When Pt substituting for C ($\mathrm{Pt_{C}}$) in 3C-SiC [F$\bar{4}$3m] (charge +1, 1 unpaired electron, no free-carrier scattering) is calculated with HSE06 (partly with r2SCAN force constants) + T-matrix and Boltzmann transport (remark: the same calculation in r2SCAN missed its lab check on dopants that give free carriers; the defect's scattering is probably a little low; leaves out scattering by the defect's spin or reorientation; rough, as it's largely extrapolated to long waves; from a small supercell, whose images affect the defect strongly), the lattice thermal conductivity κ$_L$ (300 K, 1e21 defects/cm³) is 38.4 W m-1 K-1.